Computed values

| compound | symmetry | functional | result |
|---|---|---|---|
| Y3In3ZrSe8 | R-3m | r2SCAN+rVV10 | DOS-weighted average of E − E_VBM over occupied Se 4p states -3.44 eV |
| CaLaAgS₃ | Cmcm, orthorhombic | r²SCAN | DOS-weighted average of E − E_VBM over occupied S 3p states -2.05 eV |
| Cs₃Ge₂Cl₇ | I4/mmm, tetragonal | r2SCAN+rVV10 | DOS-weighted average of E − E_VBM over occupied Cl 3p states -3.61 eV |
| C₂₀H₁₂Br₅I | P1̄, triclinic | r2SCAN+rVV10 | DOS-weighted average of E − E_VBM over occupied Br 4p states -2.22 eV |
| RbAg₃ZrS₄ | P4̄3m, cubic | r2SCAN+rVV10 | DOS-weighted average of E − E_VBM over occupied S 3p states -2.52 eV |
| Tl₄TeCl₂ | I4̄2d, tetragonal | r2SCAN+rVV10 | DOS-weighted average of E − E_VBM over occupied Te 5p states -1.48 eV; Cl 3p electron count per atom (filled states) 5.4; DOS-weighted average of E − E_VBM over occupied Cl 3p states -3.17 eV |
| KTlRuCl₆ | C2, monoclinic | r2SCAN+rVV10 | DOS-weighted average of E − E_VBM over occupied Ru 4d states -3.36 eV; Cl 3p electron count per atom (filled states) 5.4; DOS-weighted average of E − E_VBM over occupied Cl 3p states -2.78 eV |
| Cs₂RbBAs₂ | C2/c, monoclinic | r2SCAN+rVV10 | DOS-weighted average of E − E_VBM over occupied As 4s states -9.43 eV; As 4p electron count per atom (filled states) 4.1; DOS-weighted average of E − E_VBM over occupied As 4p states -1.33 eV |